GGA-PBEsol gives tetragonal AgCo2Ni (I4/mmm) a magnetic moment per atom of 0.98 Bohr magnetons per atom.
GGA-PBE gives orthorhombic Cr2I2OTe (Pmm2) a magnetic moment per atom of 1.02 Bohr magnetons per atom.
GGA-PBE gives MgCu2-type Fe2Zr a magnetic moment per atom of 1.02 Bohr magnetons per atom. Experiment gives it a saturation moment per atom of 1.07 μB (C15, 4.2 K).
revPBE predicts that CrN (I4/mmm) (-1.6% uniaxial strain along [110]) has a magnetic moment per atom of 0.00 Bohr magnetons per atom.
GGA-PBEsol gives rhombohedral FeSe (R-3m) (using the MnSe cell parameters) a magnetic moment per atom of 0.00 Bohr magnetons per atom.
GGA-PBE predicts that tetragonal CaFe2O6Sr (P4/mmm) has a magnetic moment per atom of 0.69 Bohr magnetons per atom.
PBE+D3(BJ) predicts that ZrReS2Te2 (P-6m2) has a magnetic moment per atom of 0.05 Bohr magnetons per atom.
rev-vdW-DF2 gives orthorhombic CoH3Zr (Cmcm) (remark: doubtful) a magnetic moment per atom of 0.09 Bohr magnetons per atom.
GGA-PBE gives tetragonal Mn6N2OsPt (P4/mmm) (remark: doubtful) a magnetic moment per atom of 1.17 Bohr magnetons per atom.
optB88-vdW predicts that rhombohedral CoIr (R-3m) (uniaxially strained by +1.2% along [0001]) has a magnetic moment per atom of 0.00 Bohr magnetons per atom.
r²SCAN gives NaFeV2O7 (P2/c) a magnetic moment per atom of 0.00 Bohr magnetons per atom.
GGA-PBEsol gives orthorhombic CrN3NbZr (Imm2) ((001) biaxial strain, ε = -0.75%) a magnetic moment per atom of 0.34 Bohr magnetons per atom.
GGA-PBEsol gives orthorhombic Al8CoNi7 (Pmmm) ((001) biaxial strain, ε = -0.5%) a magnetic moment per atom of 0.03 Bohr magnetons per atom.
revPBE predicts that Cs6CoZnCl10 (I-42m) (-0.8% uniaxial strain along [110]) has a magnetic moment per atom of 0.17 Bohr magnetons per atom.
GGA-PBEsol predicts that pyrochlore Dy2Hf2O7 (+1.5% strain along [110], no Poisson relaxation) has a magnetic moment per atom of 0.91 Bohr magnetons per atom.
GGA-PBEsol gives B2 CoFe (Pm-3m) (-3% biaxial strain in the (001) plane) a magnetic moment per atom of 2.18 Bohr magnetons per atom. Experiment gives unstrained CoFe (Pm-3m) a saturation moment per atom of 2.4 μB (nearly complete atomic order).